orthorhombic perovskite PZO (Pbam, orthorhombic), zinc on the lead site, 4-fold oxygen-coordinated 4g site, mean bond distance 2.50 Å by r²SCAN (remark: this charge state isn't settled) → QTAIM charge of the Zn atom with the defect in the 0 charge state 1.31 e, QTAIM charge of the Zn atom with the defect in the -2 charge state 0.11 e